Formula; Symmetry; Case; Method; Remark; Result
orthorhombic AuLi3S2 (011) surface; No. 72; top layer half a layer of Li, then S; r2SCAN meta-GGA; -; tensile surface stress averaged over directions 0.0 N/m
gamma′-Fe4N (100) surface; -; top layer 2 Fe, then Fe2N and, on the other side, top layer Fe2N, then 2 Fe; r2SCAN meta-GGA; -; "mean surface energy 1.90 J/m²; mean tensile surface stress averaged over directions 1.0 N/m"
Ga0.733Ir0.267As; No. 216; randomly mixed alloy; r2SCAN meta-GGA; -; "mixing energy 98.6 meV/atom; interaction parameter 1.008 eV per shared site; net spin moment 0.00 μB/atom; density 6.64 g/cm³; volume above Vegard's law 0.4 %"
TiVGaC; No. 194; randomly mixed alloy; r2SCAN meta-GGA; -; formation energy -0.72 eV per atom
cubic BAs; F-43m; interstitial B; r2SCAN with HSE06 band edges; further charges may be stable; "unpaired electrons (charge +1) 0.00; unpaired electrons (charge 0) 1; unpaired electrons (charge -1) 0.00"
CuGaTe0.75Se1.25; I-42d; random alloy; HSE06 hybrid DFT; -; "computed band gap with spin-orbit coupling 1.14 eV; computed gap bowing 0.71 eV"
tetragonal SnMgCu2Te4; No. 121; point defect Cu_Mg, optimal growth conditions for forming the defect; r2SCAN+rVV10 with HSE06 band edges; -; formation energy with Fermi level in mid gap -0.01 eV
triclinic BaRe2O8·H2O (001) surface; No. 2; top layer half a layer of H, then half a layer of O, half a layer of H and 2 O and, on the other side, top layer half a layer of H, then half a layer of O, half a layer of H and O; r2SCAN meta-GGA; -; "mean surface energy 0.21 J/m²; mean tensile surface stress averaged over directions 0.2 N/m"
gamma-Sr2GeSe4; -; point defect Se_Ge, optimal growth conditions for forming the defect; r2SCAN+rVV10 with HSE06 band edges; -; "formation energy with Fermi level at valence band top (charge +2) 0.13 eV; formation energy with Fermi level at valence band top (charge +1) 0.96 eV; formation energy with Fermi level at valence band top (charge 0) 1.87 eV; formation energy with Fermi level at valence band top (charge -1) 3.69 eV; formation energy with Fermi level at valence band top (charge -2) 5.55 eV"
low-temperature WLa2O6; -; point defect W_i; HSE06 hybrid DFT; -; "transition level above valence band (+1/-1) 4.09 eV; transition level below conduction band (+1/-1) 0.65 eV"
CdSeTe (10% Te); No. 186; randomly mixed alloy; r2SCAN+rVV10; -; formation energy -0.70 eV per atom
monoclinic WYN3; No. 11; point defect N_W; r2SCAN with HSE06 band edges; -; "zero phonon line (electron capture at charge 0) 1.49 eV; relaxation energy (electron capture at charge 0) 0.86 eV; mean phonon energy (electron capture at charge 0) 59 meV; classical barrier to nonradiative capture (electron capture at charge 0) 0.12 eV; emission peak if radiative (electron capture at charge 0) 0.63 eV; emission width at 300 K (electron capture at charge 0) 0.59 eV"
LiPN2; I-42d; (101) surface, ending in half a plane of N over Li, from the bulk band edges; r2SCAN meta-GGA; -; electron affinity 1.15 eV
Mg3HgS4; Pmn21; -; r2SCAN meta-GGA; -; "nearest neighbours (Mg–S) 2.44 Å; nearest neighbours (Hg–S) 2.57 Å"
orthorhombic CsSbF4; No. 55; point defect Sb_Cs, 4g site at (0.09, 0.12, 0); r2SCAN with HSE06 band edges; From another starting structure this defect rearranged the whole cell, so a lower form exists, its energies are upper limits, and its levels may be wrong; "unpaired electrons (charge +3) 1; unpaired electrons (charge +2) 0.00; unpaired electrons (charge 0) 0.00; unpaired electrons (charge -1) 1; unpaired electrons (charge -4) 0.00"
Cu2ZnSn0.5Ge0.5S4; No. 31; randomly mixed alloy; r2SCAN meta-GGA; -; volume 19.2 Å³ per atom
Mg2ZnSeS2; Cmc21; -; r2SCAN meta-GGA; -; "nearest neighbours (Zn–S) 2.35 Å; nearest neighbours (Mg–S) 2.45 Å; nearest neighbours (Zn–Se) 2.46 Å"
wurtzite ZnO; P63mc; In on Zn's site next to Sn on Zn's site; PBE0; -; "binding energy (positive if they attract) (In_Zn(+1) + Sn_Zn(+2) → In_Zn–Sn_Zn(+3)) -0.88 eV; binding energy (positive if they attract) (In_Zn(+1) + Sn_Zn(+1) → In_Zn–Sn_Zn(+2)) -0.49 eV"
orthorhombic ordered Sn0.875Ge0.125O2; No. 71; point defect V_Sn^{0}, under Sn-rich conditions, 4j site with fractional coordinates 0.5, 0, 0.38; r2SCAN meta-GGA; -; formation energy 12.09 eV
hexagonal GaI3O9; No. 173; point defect F_O, Wyckoff 6c, x = 0.05, y = 0.22, z = 0.89, at equilibrium with the competing phases the host would decompose into; r2SCAN with HSE06 band edges; -; formation energy with Fermi level in mid gap 1.04 eV
Be2(BO3)F; R-3c; (10-14) surface, ending in O over Be; r2SCAN meta-GGA; -; surface energy 0.85 J/m²
hexagonal La2O3; No. 164; (F_O–Sr_La) defect complex; r2SCAN meta-GGA; -; "lowest energy found relative to the nearest pair (charge 0, 4.79 Å apart) 0.10 eV; lowest energy found relative to the nearest pair (charge 0, 5.15 Å apart) 0.07 eV"
HfNiPtCu; I-4m2; (112) surface, ending in HfNiPtCu over HfNiPtCu; r2SCAN meta-GGA; -; work function 4.54 eV
rhombohedral GeSbTe3 (10-17) surface; No. 148; top layer half a layer of Te, then Te (out of SbTe), Ge, Sb (out of SbTe), Te, half a layer of Te and Te, from the bulk band edges; r2SCAN+rVV10; -; ionization potential 4.76 eV
hexagonal WSe2; No. 194; In_i migration, bulk 2H, q=+1; r2SCAN meta-GGA; r2SCAN's barrier changed by -0.24 eV from the smaller supercell to the larger, so it may not be converged in the cell's size; migration barrier (within the (0 0 1) plane) 1.43 eV
monoclinic Ti11MgO20 (010) surface; No. 8; top layer 2 O, then Ti2O2, Ti2O2, 2 O and MgTiO2, from the bulk band edges; r2SCAN+U; -; electron affinity 3.77 eV
α-SnO; P4/nmm; Nd on Sn's site, in the growth that favours it most; r2SCAN+rVV10 with HSE06 band edges; further charges may be stable; "formation energy with Fermi level at valence band top (charge +1) 1.71 eV; formation energy with Fermi level at valence band top (charge 0) 1.97 eV"
orthorhombic Cd2HgTe3; No. 36; point defect In_Cd; r2SCAN+rVV10 with HSE06 band edges; -; "transition level above valence band (+1/0) 1.05 eV; transition level below conduction band (+1/0) 0.01 eV"
triclinic PtSi3As2; No. 1; point defect Te_As, Wyck. 1a, frac. coords. 0.44 0.69 0.31; HSE06 hybrid DFT; further charges may be stable; "transition level above valence band (+1/0) 0.76 eV; transition level below conduction band (+1/0) 0.00 eV"
cubic ordered In0.75Al0.25Sb (210) surface; No. 215; top layer Sb, then InAl, from the bulk band edges; HSE06 hybrid DFT; -; electron affinity 3.75 eV
melilite-type MgSr2Ge2O7; -; point defect V_O, growth environment most conducive to this defect, lattice site 2c (0, 0.5, 0.82); r2SCAN with HSE06 band edges; further charges may be stable; formation energy with Fermi level in mid gap 0.61 eV
hexagonal WSeS; No. 187; point defect N_S, optimal growth conditions for forming the defect; r2SCAN+rVV10 with HSE06 band edges; further charges may be stable; formation energy with Fermi level at valence band top (charge -1) 1.74 eV